Calculated properties

crystal	space group	case	method	remark	result
4H-SiC	P63mc	F on C's site next to vanadium (V, which isn't a vacancy) on Si's site, 4H polytype, charge 0, spin 1, on the hexagonal site of Si and the quasi-cubic site of C, about Cs symmetry, nucleus: C with 3 Si at 1.85 to 1.87 Å and 1 V at 2.01 Å, 2.01 Å from the atom with the most spin, mean of 2 alike	r2SCAN on HSE06 geometries	in a test radical the isotropic part was over 25% off the all-electron value	isotropic HFCC for ¹³C -12.2 MHz; b(¹³C) (where A∥ = a + 2b) 0.47 MHz
C	Fd-3m	Rh_C center, charge 0, spin 1/2, about C3v symmetry, nucleus: C with 4 C at 1.52 to 1.54 Å, 3.65 Å from the atom with the most spin, mean of 3 alike	HSE06 hybrid DFT	-	isotropic HFCC for ¹³C 7.89 MHz; b(¹³C) (where A∥ = a + 2b) 1.09 MHz; atomic spin population (Voronoi partitioning) 0.007 electrons; site-projected net spin of s character (PAW sphere) 0.001 electrons; Np↑ − Np↓ in the atom's PAW sphere 0.004 electrons